Computed values

Co4RhNiAl6 in Imm2, no. 44 | HISS (remark: doubtful) | alloy formation enthalpy from the Immm parent compounds Rh5NiAl6 and Co5NiAl6 -35.52 meV/atom